First-principles data

1. Rb2Co3As2O9 (C2, #5): r²SCAN net moment 0.0 μB per atom